The (21-30) surface plane of Mo3CsTe3 (P63/m, No. 176) was studied in r2SCAN+rVV10, where its electron work function equals 3.45 eV.
Experimentally, Sn (β (white tin), I41/amd) has a work function of 4.3 eV (photoelectric). The (001) surface of beta-Sn (I41/amd) was studied in r2SCAN+rVV10, where its electron work function equals 4.23 eV.
The (130) surface plane of WTaB (Cmcm, No. 63) was studied in r2SCAN, where its electron work function equals 4.14 eV.
Within r2SCAN, the (100) surface plane of AuMg2 (Pnma, No. 62) is found to have an electron work function of 3.47 eV.